{"formula": "RhSi", "sg": "Pnma", "case": "He migration by the interstitial mechanism, on the way He takes a site of Si and pushes that atom out", "xc": "RPBE on rescaled r2SCAN geometries", "remark": "not checked against measurements", "Em along [010] (no ZPE) [eV]": 0.84, "migration energy Em along [010] including r2SCAN ZPE [eV]": 0.78}
{"formula": "clean β-Si₃N₄(0001) surface", "case": "surface N atom (bonded to 2 Si, and to Al of the adsorbate; 0.2 Å below the adsorbate-free surface's top heavy atom; N-Si 1.65 to 1.72 Å, N-adsorbate Al 2.21 Å) beside the adsorbed product of the step AlMe2(OiPr) → AlMe(OiPr)* + Me*, coverage 0.67 × 10¹⁴ cm⁻²", "xc": "PBEsol ΔSCF on r2SCAN+rVV10 geometries", "remark": "its lab check passed, but had no case like this; the surface is metastable, as it has a lower form; the product may have lower forms", "N 1s core ionization energy (relative to the vacuum level of the surface with no adsorbate, calibrated using one experimental peak) [eV]": 402.92, "ΔBE(N 1s) vs. the substrate peak [eV]": 0.11}